Calculated properties

## monoclinic HfO2 (space group P21/c), La on Hf's site next to interstitial Cu, charge +1, spin 1/2, about C1 symmetry, nucleus: Hf with 7 O at 2.06 to 2.21 Å and 1 Cu at 2.56 Å, 2.56 Å from the atom with the most spin
r2SCAN on HSE06 geometries results
remark: hardly checked against measurements for such a metal; the isotropic part lacks core polarization
isotropic hyperfine coupling constant of ¹⁷⁷Hf: -5.89 MHz
dipolar ¹⁷⁷Hf hyperfine coupling constant T (A∥ = a_iso + 2T): -0.31 MHz